Computed values

Calculations on Hf<sub>2</sub>ZrTi<sub>3</sub>Sn<sub>3</sub> (Amm2) with BEEF-vdW yield a formation energy of -0.33 eV per atom.
Calculations on TaAsTe (P4/nmm) with r²SCAN yield a formation energy of -0.14 eV per atom.
Calculations on ScNiNSe (P4/mmm) with r²SCAN (remark: doubtful: a missing or small moment may come from starting with too little spin, or none) yield a formation energy of -0.77 eV per atom.
Calculations on Mn<sub>3</sub>SnN (Cmcm) with HSE (remark: doubtful: it relaxed to a cell whose proportions differ from the given one's by over 8%) yield a formation energy of -0.14 eV per atom.
Calculations on WNi<sub>2</sub>Ga (P4/mmm) with DFT-LDA yield a formation energy of -0.22 eV per atom.
Calculations on Nb<sub>2</sub>GaSn<sub>3</sub> (Fdd2) with r²SCAN+rVV10 (remark: doubtful: it includes the strain energy of another functional's geometry) yield a formation energy of -0.11 eV per atom.
Calculations on TaWSi (P-62m) with LAK (remark: doubtful: it includes the strain energy of another functional's geometry) yield a formation energy of -0.41 eV per atom.
Calculations on CClN (I4mm) with RPA@r²SCAN yield a formation energy of 0.37 eV per atom.
With SevenNet-0 (machine-learned potential), we obtain for BaCuMnSe<sub>3</sub> (P2<sub>1</sub>/m) a formation energy of -0.90 eV per atom.
With MACE-MPA-0 (machine-learned potential), we obtain for Ba<sub>3</sub>Sb<sub>2</sub>P (P-62m) a formation energy of -0.99 eV per atom.
Calculations on Zr<sub>6</sub>Sn<sub>3</sub>N<sub>2</sub> (C2/m) with r²SCAN yield a formation energy of -0.93 eV per atom.
With SevenNet-0 (machine-learned potential), we obtain for WSe3 (Pm-3m) (remark: doubtful: it includes the strain energy of another functional's geometry) a formation energy of 0.24 eV per atom.
With GGA-PBEsol, we obtain for V<sub>10</sub>Si<sub>6</sub>C (P-31m) a formation energy of -0.71 eV per atom.
Calculations on C<sub>10</sub>H<sub>10</sub>F<sub>6</sub>ClN<sub>2</sub>P (C2/m) with PET-MAD-S 1.6+D3(BJ) (machine-learned potential) yield a formation energy of -0.71 eV per atom.
With GGA-PBEsol, we obtain for HfZrAg (I4mm) a formation energy of -0.13 eV per atom.
With rVV10, we obtain for HfNbZrS<sub>6</sub> (R3) a formation energy of -1.47 eV per atom.
Calculations on Cu<sub>2</sub>MoSe<sub>4</sub> (I-42m) with rev-vdW-DF2 yield a formation energy of -0.31 eV per atom.
With HSE06+D3(BJ), we obtain for Cu<sub>2</sub>Se<sub>3</sub> (R-3m) a formation energy of 0.03 eV per atom.
Calculations on Cr<sub>2</sub>GaN (R-3m) with GGA-PBEsol yield a formation energy of -0.40 eV per atom.
Calculations on C8H7SbTe2 (P21) with r²SCAN+rVV10 (remark: doubtful: it includes the strain energy of another functional's geometry) yield a formation energy of 0.26 eV per atom.
Calculations on Sr<sub>2</sub>Ti<sub>2</sub>O<sub>5</sub> (Pmmm) with MACE-MPA-0 (machine-learned potential) yield a formation energy of -3.05 eV per atom.
Calculations on SrMgZn<sub>2</sub>In<sub>2</sub> (P-3m1) with r²SCAN+SOC yield a formation energy of -0.30 eV per atom.
Calculations on V2Mn4GeSi (I4mm) with GGA-PBEsol yield a formation energy of -0.39 eV per atom.
With GGA-PBEsol, we obtain for Hf<sub>2</sub>OF<sub>5</sub> (Immm) a formation energy of -3.51 eV per atom.